[r2SCAN] HfPdSi2 [Pmc21], (010) surface, 20.9 Å film: electron work function = 3.43 eV
[r2SCAN+SOC] Zr3Rh2PdAl3(10-10) slab [#189], 18.5 Å thick film: electron work function = 3.86 eV
[PBEsol] Ca2LaAg2Ge2, slab model of the (11-20) surface, ~11 Å thick, indexed on the ordered crystal's axes, outermost Ag replaced by Au: electron work function = 3.34 eV
[r2SCAN] MgPdF4, (010) film, about 13 Å thick ({110} on the underlying tetragonal axes): electron work function = 6.39 eV
[mBEEF] V5Au(100) slab [#65], 6.5 Å thick film: electron work function = 4.83 eV
[PBEsol] Sc2PtPd, slab model of the (110) surface, film thickness ~9 Å: electron work function = 3.67 eV
[r2SCAN+SOC] Pt8Pd(110) slab [#139], 11.7 Å thick film: electron work function = 5.67 eV
[PBEsol+SOC] MnNi2Zn(110) slab [#225], 4.0 Å thick film: electron work function = 4.34 eV
[MVS] MoRu2Al, slab model of the (110) surface, film thickness ~8 Å: electron work function = 4.80 eV
[r2SCAN] HfZrCS(11-20) slab [#160], 10.1 Å thick film: electron work function = 3.51 eV
[r2SCAN] Y2ZrP3 [I4/mmm], (100) surface, 5.8 Å film: electron work function = 3.69 eV
[r2SCAN] BaRuIrGe2 [I-4m2], (100) surface, 12.8 Å film: electron work function = 3.73 eV